r²SCAN+rVV10 gives BaMg5Pd2 in Immm, orthorhombic a magnetic moment of 0.00 μ_B/atom. r²SCAN gives Y4Ge3 in I-43d, cubic a magnetic moment of 0.00 μ_B/atom. HSE predicts that SrW2O6 in C2/m, monoclinic has a magnetic moment of 0.00 μ_B/atom. r²SCAN+U predicts that NiSeO4·H2O in C2/c, monoclinic has a magnetic moment of 0.00 μ_B/atom. r²SCAN+rVV10 predicts that Cu2CdSiTe2Se2 in Fmm2, orthorhombic has a magnetic moment of 0.00 μ_B/atom. DFT-LDA predicts that Li3Sr3Ni4N4 in Immm has a magnetic moment of 0.00 μ_B/atom. r²SCAN gives Fe3Ir in P4/mmm a magnetic moment of 2.38 μ_B/atom. r²SCAN predicts that Sr2LaTa3O11 in Immm, orthorhombic has a magnetic moment of 0.00 μ_B/atom. HSE gives SrCa2(PO4)2 in R-3, rhombohedral a magnetic moment of 0.00 μ_B/atom. r²SCAN+rVV10 predicts that orthorhombic antimony selenide has a magnetic moment of 0.00 μ_B/atom. r²SCANh predicts that ilmenite magnesium titanate has a magnetic moment of 0.00 μ_B/atom. r²SCAN gives MgZnTeSe in Pca2_1, orthorhombic a magnetic moment of 0.00 μ_B/atom. GGA-PBEsol predicts that Sc2ZrN3 in Immm, orthorhombic has a magnetic moment of 0.00 μ_B/atom. r²SCAN+rVV10 predicts that bismuth nickel manganese oxide in P2_1/c, monoclinic has a magnetic moment of 0.50 μ_B/atom. When Bi2NiMnO6 (C2) is measured, the saturation moment per atom is 0.4 μB (bulk). r²SCAN+rVV10 gives Ti2AsTe2 in R-3m a magnetic moment of 0.00 μ_B/atom. r²SCAN predicts that Y2Al2Ge3 in C2/m, monoclinic has a magnetic moment of 0.00 μ_B/atom. r²SCAN predicts that Ga3AlN4 in Cm, monoclinic has a magnetic moment of 0.00 μ_B/atom. r²SCAN predicts that TiTaSi in Fmmm, orthorhombic has a magnetic moment of 0.00 μ_B/atom. r²SCAN+rVV10 gives Cs2PaF6 in Cmcm, orthorhombic a magnetic moment of 0.00 μ_B/atom. r²SCAN+rVV10 predicts that LiLa(CO3)2 in C2/c, monoclinic has a magnetic moment of 0.00 μ_B/atom. r²SCAN gives Mn2Pd7Sn3 in I4/mmm, tetragonal a magnetic moment of 0.76 μ_B/atom. HSE predicts that Ca2Ga2O5 in Pbca has a magnetic moment of 0.00 μ_B/atom. HSE gives orthorhombic silver aluminate a magnetic moment of 0.00 μ_B/atom. r²SCAN+rVV10 gives NiVTe2 in P-3m1 a magnetic moment of 0.00 μ_B/atom. r²SCAN+U predicts that SrNi2V2O8 in I41cd has a magnetic moment of 0.00 μ_B/atom. r²SCAN gives Y2CH in P3m1, trigonal a magnetic moment of 0.00 μ_B/atom. HSE predicts that Zn5Se4S in I-4, tetragonal has a magnetic moment of 0.00 μ_B/atom. r²SCAN predicts that V2SiO5 in I41/amd has a magnetic moment of 0.00 μ_B/atom. r²SCAN gives ZrTa3C4 in Cmmm, orthorhombic a magnetic moment of 0.00 μ_B/atom. r²SCAN+rVV10 predicts that PaSb2 in P4/nmm (remark: the magnetic order is undecided) has a magnetic moment of 0.00 μ_B/atom. HSE predicts that Ce3ZrO8 in P4/mmm has a magnetic moment of 0.00 μ_B/atom. rev-vdW-DF2 predicts that LaGeSb in Cmcm, orthorhombic has a magnetic moment of 0.00 μ_B/atom.